Calculations on the Σ9 (114)[1-10] symmetric tilt grain boundary in rock-salt TaC with r2SCAN meta-GGA yield a nearest-neighbor C-C distance (shortest) of 1.49 angstrom, a shortest C–Ta interatomic distance of 2.07 angstrom and a nearest-neighbor Ta-Ta distance (shortest) of 2.93 angstrom.

With r2SCAN meta-GGA, we obtain for the Σ7 (321)[-111] symmetric tilt grain boundary in diamond-cubic C a nearest-neighbor C-C distance of 1.47 angstrom.

With r2SCAN meta-GGA, we obtain for the Σ51 (551)[1-10] symmetric tilt grain boundary in rock-salt TiC a nearest-neighbor C-C distance (shortest) of 1.33 angstrom, a shortest C–Ti interatomic distance of 2.00 angstrom and a nearest-neighbor Ti-Ti distance (shortest) of 2.75 angstrom.

Calculations on zinc-blende SiC with rev-vdW-DF2 yield a nearest-neighbor C-C distance of 3.091 angstrom, a minimum C-Si distance of 1.893 angstrom and a nearest-neighbor Si-Si distance of 3.091 angstrom.

With rev-vdW-DF2, we obtain for Sc4C3 [I-43d, No. 220] a nearest-neighbor C-C distance of 3.354 angstrom, a minimum C-Sc distance of 2.250 angstrom and a nearest-neighbor Sc-Sc distance of 2.950 angstrom.

Calculations on gaseous CH2tBu⁺ (singlet, rearranged, cation of: neopentyl radical) with ωB97X-D3(BJ) yield a shortest C-C distance of 1.463 Å and a minimum C-H distance of 1.099 angstrom.

With rev-vdW-DF2, we obtain for Nb2C [Pnma, No. 62] a nearest-neighbor C-C distance of 3.090 angstrom, a minimum C-Nb distance of 2.180 angstrom and a nearest-neighbor Nb-Nb distance of 2.982 angstrom.